pair of bare Ru(0001) and, as its reference, amorphous SiO2 with 4.1 OH/nm², initial uptake of MoCl5 after the inhibitor butanal (100 Pa; a full layer wherever it stays), 10 Pa precursor partial pressure by transition-state theory on r2SCAN+rVV10 (no better than guessing on published processes) (remark: this method missed its lab check on sticking probabilities; first steps on ideal surfaces, not a film's selectivity; one patch of a glass that a learned potential made; the slab has a lower form; this approach missed its lab check on selectivity; uptake on Ru(0001) is rough; uptake on SiO2 may be too low) → log10(R_Ru(0001)/R_SiO2) for uptake at 250 °C 1.0, log10(R_Ru(0001)/R_SiO2) for uptake at 400 °C 1.8, log10(R_Ru(0001)/R_SiO2) for uptake at 550 °C 2.2